Crystal & Space group & System & Theory & Remark & Result \\
\hline
hafnon (hafnium silicate) & - & vacancy-lanthanum pair ($\mathrm{v_{O}}$–$\mathrm{La_{Hf}}$), charge +2, spin 1/2, about C1 symmetry, nucleus: La with 7 O at 2.28 to 2.44 Å, part of the defect, 4.83 Å from the atom with the most spin & HSE06 & the defect's images may have set the spin's place & net spin on the atom (in its Voronoi cell) 0.004 electrons; net s spin on the atom (in its PAW sphere) 0.001 electrons; net p spin on the atom (in its PAW sphere) 0.003 electrons \\
SiH* → H* + Si* on Pt(111) & - & - & non-spin-polarized r2SCAN+rVV10//rev-vdW-DF2 & the same calculation in rev-vdW-DF2 missed its lab check; these minima needn't be the lowest & forward barrier from the local minimum just before the transition state 0.837 eV; reverse barrier from the local minimum just after the transition state 0.669 eV \\
amorphous CaMgSi$_{2}$O$_{6}$ with one added Ru atom & - & for q = +1, averaged over cells with only the lowest-energy site of each counted & r²SCAN & this method missed its lab check; a learned potential made the glass & distance from Ru to its nearest atom 2.10 Å \\
uncovered (111) face of iridium & - & N atom (bonded to 2 C and Hf; one of 2 alike) of intact adsorbed Hf(NEtMe)4, coverage = 0.63/nm2 & PBEsol ΔSCF on r2SCAN+rVV10 geometries & its lab check passed, but had no case like this & core-level N 1s binding energy (from the Fermi level, calibrated to one measured line) 397.44 eV \\
W_Hf substitutional defect near the interface of amorphous HfO$_{2}$ on 1L WSe$_{2}$ & - & 1.8 Å into the amorphous HfO2 from interface 1, at a site bonded to 5 O, Fermi level at the VBM of monolayer WSe2, against bcc W and hcp Hf & HSE06+D3(BJ) & one site in one model; includes a wider rearrangement of the stack; not converged with the cell's size; a hybrid's energy for a metal is a doubtful reference; not checked against measurements & formation energy (charge -1) 7.92 eV; formation energy (charge -2) 9.67 eV \\
H_i near the Al$_{2}$O$_{3}$/Al$_{0.25}$Ga$_{0.75}$N(0001) interface & - & 2.4 Å into the Al0.25Ga0.75N from interface 2, the N face, (000-1), of Al0.25Ga0.75N against Al2O3, bonded to 1 N at charge +1, bonded to 2 Al + 1 Ga at charge -1 & HSE06 & one site in one model & net spin moment (charge state +1) 0.00 μB; length of the H atom's shortest bond, to N (charge state +1) 1.014 Å; intrinsic atomic orbital (IAO) charge of the H atom (charge state +1) 0.26 e \\
gallium antimonide & F-43m, cubic & primary knock-on antimony atom, E$_{recoil}$ = 17.2 eV, single run, T = 0 K, N = 144 atoms, CN = 4 (Ga), PKA direction [-0.08 -1 -0.75], 33° off the PKA→Ga bond vector, impact parameter b = 0.7 Å to Sb 4.3 Å ahead & RPBE on r2SCAN geometries & not checked against measurements & potential energy over the perfect crystal's (at the trajectory's highest frame) 11.63 eV \\
HfSSe-on-HfS$_{2}$ bilayer, with the HfSSe layer ordered S-Hf-Se upward, going from AbC AbC to AbC BcA stacking by sliding & - & stacking order: bottom → top, anions: uppercase, in-plane lattices: strained to match & optB86b-vdW & not checked against measurements & lattice constant 3.640 Å; change in the electrostatic potential step (vacuum above minus below) -4.5 mV; switchable 2D polarization (half the magnitude of the change in the vertical dipole per area) 0.020 pC/m \\
magnesium oxide & Fm-3m, cubic & substitutional platinum on the magnesium site, net spin moment: 0 μB for charge +2, 1 μB for charge +1 & r²SCAN & - & mass-weighted displacement ΔQ between the charge states (+2/+1) 1.60 amu^½ Å; largest displacement of an atom between the charge states (+2/+1) 0.23 Å \\
Al$_{2}$O$_{3}$/In$_{0.5}$Ga$_{0.5}$As(001) with the substrate ending in a cation plane & - & Ga atom (bonded to 1 O at 1.83 Å and 2 As at 2.40 to 2.49 Å; 0.0 Å from the defect's centre; 0.8 Å into the In0.5Ga0.5As from the interface) at a Ga dangling bond (backed by two As and one O) (charge +1; 0.8 Å into the In0.5Ga0.5As from the interface) in a stack & r2SCAN ΔSCF on HSE06 geometries & atoms' shifts narrowly missed their lab check; one small model of the interface; the alloy is an ordered stand-in & core-level Ga 2p binding-energy shift (relative to the same atom without the defect) 1.03 eV \\
amorphous indium gallium zinc oxide with an atomic ratio of In:Ga:Zn = 5:1:3 & - & In atom (with a share of the trapped electrons; neighbours O at 2.08, 2.25 and 2.37 Å; nearest metal Zn at 2.81 Å; 2.73 Å from the defect) at interstitial H (charge -1; as a hydroxyl; nearest metals In at 2.3 Å, Zn at 2.5 Å, In at 2.5 Å, In at 2.7 Å and Zn at 3.0 Å) & LAK on r2SCAN geometries & such values missed their lab check, which had only other elements; a learned potential made the glass; metals trap two of the electrons, and in HSE06 such forms are almost never as stable as charge +1; includes a lasting rearrangement of the glass & quadrupole coupling C_Q of ¹¹⁵In -381 MHz; field-gradient asymmetry η 0.41 \\
4H-SiC(11-20) surface covered with H atoms & - & neutral Ga atom on Si's site, lateral cell size 1.07 nm² & r2SCAN+rVV10 & this method missed its lab check & segregation energy from the fifth atomic layer to the top atomic layer (negative if favourable) 0.14 eV; segregation energy from the fifth atomic layer to the second atomic layer (negative if favourable) 0.07 eV; segregation energy from the fifth atomic layer to the third atomic layer (negative if favourable) -0.01 eV; segregation energy from the fifth atomic layer to the fourth atomic layer (negative if favourable) 0.00 eV; segregation energy from the fifth atomic layer to the top atomic layer, with that site's H gone to the gas as ½ H2 (negative if favourable) -0.88 eV \\
Si- and Ti-codoped o-HfO$_{2}$ (Pca2₁), Si at 6.25% and Ti at 6.25% of the cation sublattice & - & unstressed, one Hf$_{28}$Si$_{2}$Ti$_{2}$O$_{64}$ SQS, uniform polarization inversion, SA-type oxygen displacement across the cation planes, Pbcm structure on the path & r2SCAN+rVV10 & this method missed its lab check; the polar phase is strongly distorted; real films switch at far lower fields & intrinsic coercive field from the path's steepest slope (forward) 24.2 MV/cm; intrinsic coercive field from the path's steepest slope (backward) 23.2 MV/cm \\
surface reaction SiHCl$_{3}$(ads) → SiHCl$_{2}$(ads) + Cl(ads) on Ni/Si-terminated NiSi(111) initially covered with CO at 8.6 per nm² & - & lateral cell area: 1.16 nm² & harmonic transition-state theory on rev-vdW-DF2 & this method missed its lab check on clean surfaces' barriers; the barrier may be too high, as the path starts above the reactants' lowest state; the surface itself rearranges; the layer rearranges into a higher form than its reference, and a lower one may exist; further bonds break past the saddle & log10 of the reaction probability per collision from the gas (300 °C, if the layer doesn't block it) -21.1 \\
CuAu-I ordered In$_{0.5}$Ga$_{0.5}$As & P-4m2, tetragonal & substitutional niobium on the gallium site, atomically ordered alloy, global-minimum geometry for each charge state q & HSE06 & not checked against measurements & transition level above the valence band top at a hydrostatic volume change of -1.5% (+1/0) 0.399 eV; transition level above the valence band top at a hydrostatic volume change of +1.5% (+1/0) 0.403 eV; transition level above the valence band top at -2% biaxial strain in the (001) plane (+1/0) 0.316 eV; transition level above the valence band top at +2% biaxial strain in the (001) plane (+1/0) 0.442 eV; transition level above the valence band top at -1% strain under uniaxial stress along [100] of the tetragonal cell (+1/0) 0.342 eV; transition level above the valence band top at +1% strain under uniaxial stress along [100] of the tetragonal cell (+1/0) 0.385 eV \\
aqueous cleavage of the Si-Si bond of SiH-Si at a corner of a ten-atom cage cut from silicon and capped with H, as on a (111) face (a cluster model of silicon) by water (helped by NH3) & - & 3 additional explicit water molecules, 1 M etchant, direct pathway without adduct formation & ωB97M-V/SMD//B3LYP-D4 & this method missed its lab check & gas-phase electronic part of the Gibbs energy barrier at 25 °C 53.5 kJ/mol; continuum solvation part of the Gibbs energy barrier at 25 °C -12.6 kJ/mol; zero-point part of the Gibbs energy barrier at 25 °C -5.7 kJ/mol; thermal enthalpy part of the Gibbs energy barrier at 25 °C -0.1 kJ/mol; entropic (-TΔS) part of the Gibbs energy barrier at 25 °C 53.6 kJ/mol \\